Computed values

| formula | theory | remark | log10 k_des(200 °C) in s⁻¹ | log10 k_des(300 °C) in s⁻¹ | log10 k_des(400 °C) in s⁻¹ |
|---|---|---|---|---|---|
| Al(CH3)Cl2 at Al-terminated ZrAl3(110) (D0₂₃ phase) | detailed balance with unit sticking on optB88-vdW//rev-vdW-DF2 | the same calculation in rev-vdW-DF2 missed its lab check on binding energies | -2.6 | 0.8 | 3.1 |